{"formula": "ordered Ge0.25Si0.75O2", "sg": "C2/m, no. 12", "case": "ε_biax = -1.6% in the (001) plane", "xc": "SevenNet-0 (machine-learned potential)", "lowest optical phonon frequency at Γ (imaginary shown as negative) [cm^-1]": 225.6}
{"formula": "NiSi2", "sg": "Fm-3m", "case": "-2% uniaxial strain along [001]", "xc": "revPBE", "lowest optical phonon frequency at Γ (imaginary shown as negative) [cm^-1]": 300.0}